Calculations on O$_{12}$Rh$_2$Y$_5$ [C2/m, #12] with r²SCAN yield an electric field gradient V$_{zz}$ at Rh of 6.75 ×10²¹ V/m² and an EFG asymmetry (Rh) of 0.17.

With r²SCAN, we obtain for Y2Au3Si [Pmm2] an electric field gradient V$_{zz}$ at Si of 3.07 ×10²¹ V/m² and an EFG asymmetry (Si) of 0.31.

Calculations on Na$_2$O$_4$PuY [P2/m, #10] with r2SCAN+U yield an electric field gradient V$_{zz}$ at Y of 6.20 ×10²¹ V/m² and an EFG asymmetry (Y) of 0.17.

Calculations on Nb$_5$OPt$_3$ [P6$_3$/mcm, #193] with r²SCAN yield an electric field gradient V$_{zz}$ at O of -3.70 ×10²¹ V/m², an EFG asymmetry (O) of 0.00, a modulus of the oxygen nuclear quadrupole coupling e²Qq/h of 2.29 MHz and a highest O NQR frequency of 0.688 MHz.